Simulation summary

With optB88-vdW//rev-vdW-DF2, we obtain for N/Ti-terminated TiN(100) with an adlayer of Cl atoms (1.07 nm² surface supercell) (remark: not checked against measurements) a mean energy of formation per adsorbate from Cl2(g) at 0.9 per nm² of -2.65 eV, a mean energy of formation per adsorbate from Cl2(g) at 3.7 per nm² of -2.47 eV, a mean energy of formation per adsorbate from Cl2(g) at 5.6 per nm² of -2.37 eV, a mean energy of formation per adsorbate from Cl2(g) at 7.5 per nm² of -2.24 eV, a mean energy of formation per adsorbate from Cl2(g) at 9.3 per nm² of -2.06 eV and a mean energy of formation per adsorbate from Cl2(g) at 11.2 per nm² of -1.88 eV.
With optB88-vdW//rev-vdW-DF2, we obtain for an adlayer of Cp on Si-terminated MnP-type RhSi(011) (axes b < a < c) (1.58 nm² surface supercell) (remark: not checked against measurements; a forced packing, past saturation) a mean reaction energy per adsorbate for forming the adlayer from CH4(g) and H2(g), at 5.7 nm⁻² of 5.88 eV.